First-principles data

[HSE] monoclinic hafnium oxide (P2₁/c, monoclinic), Hf 4f7/2: binding energy relative to the valence band maximum = 13.65 eV
[r²SCAN] scrutinyite-type tin dioxide, O 1s, reference: IrO2, in space group 136: binding energy relative to the valence band maximum = 528.16 eV, core-level shift (CLS) = -1.84 eV, initial-state contribution to the binding energy shift = -3.49 eV, screening contribution to the core-level shift = 1.65 eV
[r²SCAN] AsS2 (P21), As 3d core level, reference: arsenic, in space group 166: binding energy relative to the valence band maximum = 41.88 eV, core-level shift (CLS) = 0.18 eV, initial-state contribution to the binding energy shift = -0.47 eV, screening contribution to the core-level shift = 0.65 eV
[HSE] rock-salt lead telluride, Te 3d5/2: binding energy relative to the valence band maximum = 568.77 eV
[HSE] zinc-blende ZnTe, Zn 2p3/2: binding energy relative to the valence band maximum = 1018.72 eV
[HSE] Ge₄Se₃S (P-1, triclinic), Se 3d5/2: binding energy relative to the valence band maximum = 53.07 eV
[r²SCAN] bismutocolumbite (bismuth niobate), Bi 4f, reference: bismuth, in space group 166: binding energy relative to the valence band maximum = 157.01 eV, core-level shift (CLS) = 0.01 eV, initial-state contribution to the binding energy shift = -1.27 eV, screening contribution to the core-level shift = 1.27 eV
[r²SCAN] calcite-type FeBO3 (R-3c), O 1s core level, reference: IrO2, in space group 136: binding energy relative to the valence band maximum = 528.96 eV, core-level shift (CLS) = -1.04 eV, initial-state contribution to the binding energy shift = -2.71 eV, screening contribution to the core-level shift = 1.67 eV
[r²SCAN] downeyite (selenium dioxide), Se 3d, reference: 2H-NbSe2, in space group 194: binding energy relative to the valence band maximum = 56.78 eV, core-level shift (CLS) = 3.68 eV, initial-state contribution to the binding energy shift = 2.05 eV, screening contribution to the core-level shift = 1.63 eV
[HSE] orthorhombic CaTiO3 (Pnma), Ca 2p3/2 core level: binding energy relative to the valence band maximum = 342.50 eV
[r²SCAN] monoclinic wolframite-type copper tungstate, O 1s, reference: IrO2, in space group 136: binding energy relative to the valence band maximum = 528.95 eV, core-level shift (CLS) = -1.05 eV, initial-state contribution to the binding energy shift = -2.08 eV, screening contribution to the core-level shift = 1.03 eV
[r²SCAN] Hf₃SiO₈ (I-42m, tetragonal), Si 2p, reference: silicon, in space group 227: binding energy relative to the valence band maximum = 99.57 eV, core-level shift (CLS) = 0.78 eV, initial-state contribution to the binding energy shift = -1.05 eV, screening contribution to the core-level shift = 1.83 eV
[HSE] corundum-type Mg₄Ta₂O₉, Mg 2p3/2: binding energy relative to the valence band maximum = 46.64 eV
[HSE] Sr₃YRhO₆ (R-3c, rhombohedral), O 1s: binding energy relative to the valence band maximum = 527.28 eV
[r²SCAN] 3R-gallium selenide, Ga 2p, reference: gallium, in space group 64: binding energy relative to the valence band maximum = 1117.18 eV, core-level shift (CLS) = 0.78 eV, initial-state contribution to the binding energy shift = -0.08 eV, screening contribution to the core-level shift = 0.86 eV
[HSE] Zn₄Te₃Se (P-43m, cubic), Se 3d5/2: binding energy relative to the valence band maximum = 53.04 eV
[r²SCAN] sulvanite-type copper tantalum sulfide, Cu 2p, reference: copper, in space group 225: binding energy relative to the valence band maximum = 932.55 eV, core-level shift (CLS) = -0.15 eV, initial-state contribution to the binding energy shift = -1.05 eV, screening contribution to the core-level shift = 0.89 eV
[r²SCAN] LaV₃O₉ (P2₁/m, monoclinic), V 2p, reference: vanadium, in space group 229: binding energy relative to the valence band maximum = 514.50 eV, core-level shift (CLS) = 2.40 eV, initial-state contribution to the binding energy shift = 0.44 eV, screening contribution to the core-level shift = 1.96 eV
[r²SCAN] Pb₇SnTe₈ (Fm-3m, cubic), Pb 4f, reference: lead, in space group 225: binding energy relative to the valence band maximum = 137.47 eV, core-level shift (CLS) = 0.57 eV, initial-state contribution to the binding energy shift = 0.04 eV, screening contribution to the core-level shift = 0.52 eV
[r²SCAN] Sr₄Nb₂O₉ (P6₃/m, hexagonal), O 1s, reference: IrO2, in space group 136: binding energy relative to the valence band maximum = 527.66 eV, core-level shift (CLS) = -2.34 eV, initial-state contribution to the binding energy shift = -3.85 eV, screening contribution to the core-level shift = 1.51 eV
[HSE] C₄H₆PtS₆ (P2₁/c, monoclinic), Pt 4f7/2: binding energy relative to the valence band maximum = 71.39 eV
[r2SCAN+U] MgVO3 (Cmcm), Mg 2p3/2 core level: binding energy relative to the valence band maximum = 50.59 eV
[r²SCAN] Sr₂ScAlS₅ (Cmc2₁, orthorhombic), Sr 3d, reference: strontium, in space group 225: binding energy relative to the valence band maximum = 132.30 eV, core-level shift (CLS) = -1.90 eV, initial-state contribution to the binding energy shift = -3.16 eV, screening contribution to the core-level shift = 1.27 eV
[HSE] BaCaSn (Pnma, orthorhombic), Sn 3d5/2: binding energy relative to the valence band maximum = 480.93 eV
[HSE] WMoSe₄ (P-6m2, hexagonal), Se 3d5/2: binding energy relative to the valence band maximum = 53.42 eV
[HSE] Sr₂FeO₃Br (P4/nmm, tetragonal), Br 3d5/2: binding energy relative to the valence band maximum = 66.55 eV
[r²SCAN] Ruddlesden–Popper Sr3Ti2O7 (I4/mmm), O 1s core level, reference: IrO2, in space group 136: binding energy relative to the valence band maximum = 527.68 eV, core-level shift (CLS) = -2.32 eV, initial-state contribution to the binding energy shift = -3.55 eV, screening contribution to the core-level shift = 1.24 eV
[r²SCAN] Mg3BN3 (P4/mmm), N 1s core level, reference: TiN, in space group 225: binding energy relative to the valence band maximum = 396.81 eV, core-level shift (CLS) = -0.36 eV, initial-state contribution to the binding energy shift = -1.67 eV, screening contribution to the core-level shift = 1.31 eV
[r²SCAN] SrAg₂P₄O₁₂ (P4/nbm, tetragonal), O 1s, reference: IrO2, in space group 136: binding energy relative to the valence band maximum = 531.13 eV, core-level shift (CLS) = 1.13 eV, initial-state contribution to the binding energy shift = -1.67 eV, screening contribution to the core-level shift = 2.80 eV
[HSE] montroydite (mercuric oxide) (Pnma, orthorhombic), O 1s: binding energy relative to the valence band maximum = 527.05 eV
[HSE] Cd₇ZnTe₈ (F-43m, cubic), Te 3d5/2: binding energy relative to the valence band maximum = 568.86 eV
[HSE] LaY₇O₁₂ (C2/c, monoclinic), Y 3d5/2: binding energy relative to the valence band maximum = 152.93 eV